{"formula": "SiH4 on the bare rhenium (0001) surface", "case": "0.95 intact molecules per nm²", "xc": "r²SCAN+rVV10", "remark": "this method missed its lab check; partly dissociated, with a bond stretched by over 18%", "electronic adsorption energy ΔE_ads, exothermic negative [eV]": -3.13}
{"formula": "bare TiN(100) slab", "case": "reaction Ru(tmm)(CO)3 → Ru(tmm)(CO)2* + CO* (Ru(tmm)(CO)3 = tricarbonyl(trimethylenemethane)ruthenium) at a full inhibitor layer of ethanol (bound by EtOH → C2H5O* + ½ H2; 6.7 per nm²), less one molecule per cell,, 1.78 nm² of surface per supercell", "xc": "r²SCAN+rVV10", "transition-state Ru–C distance (reacting atoms) [Å]": 2.65, "transition-state Ru–Ti distance (reacting atoms) [Å]": 4.37, "transition-state C–Ti distance (reacting atoms) [Å]": 2.24}
{"formula": "an extra Ru atom in amorphous TiO2", "case": "charge 0, mean over cells", "xc": "PBEsol on r²SCAN geometries", "remark": "not checked against measurements; a learned potential made the glass; a saddle is unconfirmed", "E_m (10 Å, from lowest-energy site) [eV]": 2.03}
{"formula": "one adsorbed Pd atom at an A-type step (square, {100}-like step face) on Pd(111)", "xc": "PBEsol", "remark": "the same calculation in r2SCAN+rVV10 missed its lab check on barriers", "migration barrier on the upper terrace, by hopping [eV]": 0.130, "step-edge diffusion barrier (hopping along the step's foot) [eV]": 0.520, "E_a for step descent by hopping (initial state at the upper step edge) [eV]": 0.670, "ΔE_ES for the hopping mechanism, E_TS(descent) − E_TS(terrace) [eV]": 0.495, "E_a for step descent by exchange (initial state at the upper step edge) [eV]": 0.467, "ΔE_ES for the exchange mechanism, E_TS(descent) − E_TS(terrace) [eV]": 0.291}